DFT results

With HSE06 ΔSCF on r2SCAN+rVV10 geometries, we obtain for a surface Al atom (bonded to 3 O, and to N of the adsorbate; 0.3 Å above the adsorbate-free surface's top heavy atom; one of 3 alike) beside intact adsorbed Zr(NMe2)4 on pristine α-Al₂O₃(0001) (coverage = 0.73/nm2) (remark: its lab check passed, but had no case like this; its calibration, in a metal, may not carry over) a core-level Al 2p3/2 binding energy (from the vacuum level of the adsorbate-free surface, calibrated to one measured line) of 77.98 eV.